crystal	system	theory	remark	result
surface reaction Rh(CH2CHCH2)(CO)_ads → Rh(CO)_ads + CH2CHCH2_ads over Rh(211)	-	r²SCAN+rVV10//rev-vdW-DF2	the same calculation in rev-vdW-DF2 missed its lab check; no saddle, and the path may rise further; the slab's lower magnetic state isn't used	forward barrier on the proposed reaction coordinate, measured from the adsorbed reactant 0.06 eV
EtCp–SiCl bond cleavage in adsorbed cyclo[C(CH2CH3)(SiCl)CHCHCHCH] on Si-terminated NiSi2(111) (both fragments adsorbed)	-	r²SCAN+rVV10//rev-vdW-DF2	the same calculation in rev-vdW-DF2 missed its lab check; no saddle, as the path falls straight to the products	forward barrier on the proposed reaction coordinate, measured from the adsorbed reactant 0.47 eV
reaction Mo(CH2CHCH2)Cp(CO)2* → MoCp(CO)2* + CH2CHCH2* on Mo(110) precovered with 1.7 (Cp) per nm²	1.75 nm² surface supercell	optB88-vdW//rev-vdW-DF2	the same calculation in rev-vdW-DF2 missed its lab check on clean surfaces' barriers; an adsorbed state may be short-lived; no saddle, as the path falls straight to the products	forward barrier on the proposed reaction coordinate, measured from the adsorbed reactant 0.01 eV
formation of cyclo[CH2CH2CHCHCH]* and H* from cyclo[CH2CH2CH2CHCH]* on the Si termination of PtSi(011) (lattice constants b < a < c)	-	optB88-vdW//rev-vdW-DF2	the same calculation in rev-vdW-DF2 missed its lab check; no saddle, as the path falls straight to the products	forward barrier on the proposed reaction coordinate, measured from the adsorbed reactant 1.14 eV; peak energy of the proposed reaction pathway with respect to the gaseous reactant -0.71 eV
MoF5(ads) → MoF4(ads) + F(ads) on MoSi2(112) (tetragonal, Si termination, H precoverage 7.3 nm⁻²)	1.24 nm² surface supercell	rev-vdW-DF2	this method missed its lab check on clean surfaces' barriers; the surface itself rearranges; the layer rearranges into a higher form than its reference, and a lower one may exist; no saddle, as the path falls straight to the products; further bonds break past the saddle	forward barrier on the proposed reaction coordinate, measured from the adsorbed reactant 0.06 eV
ring cleavage of surface-bound cyclo[CCCCHCHCH] to give the open-chain species CCHCHCHCC* on Ru(10-15)	-	optB88-vdW//rev-vdW-DF2	the same calculation in rev-vdW-DF2 missed its lab check; no saddle, as the path falls straight to the products	forward barrier on the proposed reaction coordinate, measured from the adsorbed reactant 0.48 eV
reaction Zn(Me-amd)* → Zn* + Me-amd* on Ir(111)	Me-amd: N,N'-dimethylacetamidinate	rev-vdW-DF2	this method missed its lab check; no saddle was found on the path	forward barrier on the proposed reaction coordinate, measured from the adsorbed reactant 0.00 eV
reaction SiHI3* → SiHI2* + I* on Si-terminated ZrSi2(021) (axes c < a < b)	-	r²SCAN+rVV10//rev-vdW-DF2	the same calculation in rev-vdW-DF2 missed its lab check; no saddle, as the path falls straight to the products	forward barrier on the proposed reaction coordinate, measured from the adsorbed reactant 0.10 eV; peak energy of the proposed reaction pathway with respect to the gaseous reactant -0.61 eV
reaction AlCpCl* → AlCl* + (Cp)* on Al-terminated RuAl(100)	-	optB88-vdW//rev-vdW-DF2	the same calculation in rev-vdW-DF2 missed its lab check; no saddle, and the path may rise further	forward barrier on the proposed reaction coordinate, measured from the adsorbed reactant 0.31 eV
reaction AlH2(Me-amd)* → AlH(Me-amd)* + H* on Al/Sc-terminated Al3Sc(111)	Me-amd: N,N'-dimethylacetamidinate	RPBE//rev-vdW-DF2	no saddle, as the path falls straight to the products; the reactant is unbound in this method, so this means little; the top lies below the separated reactants or products	forward barrier on the proposed reaction coordinate, measured from the adsorbed reactant -1.14 eV
reaction AlH2(EtCp)* → AlH(EtCp)* + H* on Al/Ni-terminated NiAl(110)	-	optB88-vdW//rev-vdW-DF2	the same calculation in rev-vdW-DF2 missed its lab check; no saddle, as the path falls straight to the products	forward barrier on the proposed reaction coordinate, measured from the adsorbed reactant 0.05 eV; peak energy of the proposed reaction pathway with respect to the gaseous reactant -2.12 eV
reaction AlCpI2* → AlCpI* + I* on Al/Co-terminated CoAl(110)	-	rev-vdW-DF2	this method missed its lab check; a bond is so stretched that an adsorbate may be little more than its pieces; close to its periodic image, so may depend on the cell's size; the barrier may be far too high, as the path may not begin at the reactant's lowest pose; no saddle was found on the path	forward barrier on the proposed reaction coordinate, measured from the adsorbed reactant 0.46 eV
IrH(PF3)4* → IrH(PF3)3* + PF3* on Si-terminated IrSi(011) (lattice parameters b < a < c)	-	RPBE//rev-vdW-DF2	no saddle, as the path falls straight to the products; the reactant is unbound in this method, so this means little	forward barrier on the proposed reaction coordinate, measured from the adsorbed reactant 0.69 eV
SiO* + * → O* + Si* on Al-terminated Al3Ti(110), with * a surface site	-	rev-vdW-DF2	this method missed its lab check; no saddle, as the path falls straight to the products; the top lies below the separated reactants or products	forward barrier on the proposed reaction coordinate, measured from the adsorbed reactant -0.10 eV; peak energy of the proposed reaction pathway with respect to the gaseous reactant -2.65 eV
Co(CO)2(NO)(a) → Co(CO)2(a) + NO(a), CoSi(100), Co/Si termination	-	RPBE//rev-vdW-DF2	no saddle was found on the path	forward barrier on the proposed reaction coordinate, measured from the adsorbed reactant 0.18 eV
reaction O2* → 2 O* on Ni/Si-terminated NiSi(010) (axes b < a < c)	-	optB88-vdW//rev-vdW-DF2	the same calculation in rev-vdW-DF2 missed its lab check; it probably has a faster way to split; no saddle was found on the path	forward barrier on the proposed reaction coordinate, measured from the adsorbed reactant 0.00 eV; peak energy of the proposed reaction pathway with respect to the gaseous reactant -3.36 eV
reaction SiOH* → OH* + Si* on Ru/Si-terminated CsCl-type RuSi(110)	-	rev-vdW-DF2	this method missed its lab check; no saddle was found on the path	forward barrier on the proposed reaction coordinate, measured from the adsorbed reactant 1.26 eV
bond scission of adsorbed Mo(CO)2 that gives Mo(CO)* and CO* on the Si-terminated (110) surface of Mo3Si	-	RPBE//rev-vdW-DF2	no saddle, as the path falls straight to the products	forward barrier on the proposed reaction coordinate, measured from the adsorbed reactant 0.58 eV
dissociation of adsorbed SiH3SiHSiH3 into adsorbed SiH3SiH and SiH3 on the Si-terminated (112) surface of tetragonal WSi2	-	rev-vdW-DF2	this method missed its lab check; no saddle, as the path falls straight to the products	forward barrier on the proposed reaction coordinate, measured from the adsorbed reactant 0.38 eV
the reaction Rh(CH3CH(CH2)CH3)F2* → RhF2* + CH3CH(CH2)CH3* on Al/Rh-terminated RhAl(110)	-	optB88-vdW//rev-vdW-DF2	the same calculation in rev-vdW-DF2 missed its lab check; no saddle, as the path falls straight to the products	forward barrier on the proposed reaction coordinate, measured from the adsorbed reactant 1.03 eV
cleavage of the bond between Ti and the CH3C(CH2)CH3 ligand in Ti(CH3C(CH2)CH3)Br3* giving TiBr3* and CH3C(CH2)CH3* on Al-terminated γ-TiAl(110)	-	optB88-vdW//rev-vdW-DF2	the same calculation in rev-vdW-DF2 missed its lab check; the barrier may be far too high, as the path may not begin at the reactant's lowest pose; no saddle, as the path falls straight to the products	forward barrier on the proposed reaction coordinate, measured from the adsorbed reactant 0.25 eV
SiF2CH3* → CH3* + SiF2* reaction on nickel-terminated δ-Ni2Si(100) (axes b < a < c)	-	rev-vdW-DF2	this method missed its lab check; no saddle was found on the path	forward barrier on the proposed reaction coordinate, measured from the adsorbed reactant 0.51 eV
the reaction Al(CH3CH(CH2)CH3)I2* → AlI2* + CH3CH(CH2)CH3* on Al-terminated Al3Ta(110)	-	rev-vdW-DF2	this method missed its lab check; no saddle was found on the path; the top lies below the separated reactants or products	forward barrier on the proposed reaction coordinate, measured from the adsorbed reactant 0.29 eV; peak energy of the proposed reaction pathway with respect to the gaseous reactant -2.04 eV
SiBr2CH3* → SiBrCH3* + Br* on the Si-terminated NbSi2(10-12) surface	-	r²SCAN+rVV10//rev-vdW-DF2	the same calculation in rev-vdW-DF2 missed its lab check; no saddle, as the path falls straight to the products	forward barrier on the proposed reaction coordinate, measured from the adsorbed reactant 0.09 eV
reaction Al(CH3CH(CH2)CH3)2(Cp)* → Al(CH3CH(CH2)CH3)2* + (Cp)* on Al-terminated θ-CuAl2(001)	-	r²SCAN+rVV10//rev-vdW-DF2	the same calculation in rev-vdW-DF2 missed its lab check; an earlier saddle may be higher; no saddle was found on the path	forward barrier on the proposed reaction coordinate, measured from the adsorbed reactant 0.03 eV; peak energy of the proposed reaction pathway with respect to the gaseous reactant -1.25 eV
bond scission of adsorbed CH3N(CH3)CH2CH that gives N(CH3)2* and CH2CH* on the Si-terminated (111) surface of CoSi2	-	rev-vdW-DF2	this method missed its lab check; no saddle was found on the path	forward barrier on the proposed reaction coordinate, measured from the adsorbed reactant 0.92 eV
reaction Ti(CH3CH(CH3)O)3(NH)* → Ti(CH3CH(CH3)OH)(CH3CH(CH3)O)2N* on N/Ti-terminated TiN(100)	-	r²SCAN+rVV10//rev-vdW-DF2	the same calculation in rev-vdW-DF2 missed its lab check; no saddle, and the path may rise further	forward barrier on the proposed reaction coordinate, measured from the adsorbed reactant 1.71 eV
Ta(NH)Cl3* → Ta(NH)Cl2* + Cl* on the N-terminated ε-TaN(10-11) surface	-	rev-vdW-DF2	this method missed its lab check; no saddle, as the path falls straight to the products; the top lies below the separated reactants or products	forward barrier on the proposed reaction coordinate, measured from the adsorbed reactant -0.06 eV
Zn(C2H5)(acac)* → Zn(C2H5)* + acac* on Ni(111)	acac: acetylacetonate	rev-vdW-DF2	this method missed its lab check; no saddle was found on the path	forward barrier on the proposed reaction coordinate, measured from the adsorbed reactant 0.01 eV; peak energy of the proposed reaction pathway with respect to the gaseous reactant -1.95 eV
dissociation of adsorbed HCO into CH* and O* on Si-terminated C54 TiSi2(111)	-	rev-vdW-DF2	this method missed its lab check; the surface itself rearranges; no saddle, as the path falls straight to the products	forward barrier on the proposed reaction coordinate, measured from the adsorbed reactant 0.40 eV
Co(PF3)(ads) → Co(ads) + PF3(ads) on Co(0001)	-	optB88-vdW//rev-vdW-DF2	the same calculation in rev-vdW-DF2 missed its lab check; a bond is so stretched that an adsorbate may be little more than its pieces; a ligand is bound by another atom than usual; no saddle, as the path falls straight to the products; the top lies below the separated reactants or products	forward barrier on the proposed reaction coordinate, measured from the adsorbed reactant -0.05 eV
splitting of adsorbed SiBrI2 into adsorbed SiI2 and one bromine adatom on the silicon-terminated (210) face of TiSi (axis lengths b < c < a)	-	optB88-vdW//rev-vdW-DF2	the same calculation in rev-vdW-DF2 missed its lab check; no saddle was found on the path	forward barrier on the proposed reaction coordinate, measured from the adsorbed reactant 0.03 eV